Calculated properties

Ag$_6$O in #164
functional: r2SCAN+rVV10
remark: the magnetic order is undecided
net magnetization: 0.05 μB per atom

NaSbTeO6 in P312
functional: r²SCAN
net magnetization: 0.00 μB per atom

HfSeTe$_2$ in #11
functional: r2SCAN+rVV10
net magnetization: 0.00 μB per atom

GaInS$_3$ in #36
functional: r2SCAN+rVV10
net magnetization: 0.00 μB per atom

CsI$_2$O$_3$ in #2
functional: r2SCAN+rVV10
net magnetization: 0.00 μB per atom

Li$_2$Rh in #191
functional: GGA-PBE
net magnetization: 0.00 μB per atom

CaI$_3$Rb in #221
functional: r²SCAN
net magnetization: 0.00 μB per atom

BaMg2Tl2 in I4/mmm
functional: r²SCAN
net magnetization: 0.00 μB per atom

zinc-blende LiF in F-43m
functional: r²SCAN
net magnetization: 0.00 μB per atom

Hg$_3$O$_8$P$_2$Zn$_2$ in #14
functional: r2SCAN+rVV10
net magnetization: 0.00 μB per atom

ordered Na$_{0.5}$Li$_{0.5}$HgSb in #115
functional: r²SCAN
net magnetization: 0.00 μB per atom

KNaLi2(SO4)2 in P-3m1
functional: r2SCAN+rVV10
net magnetization: 0.00 μB per atom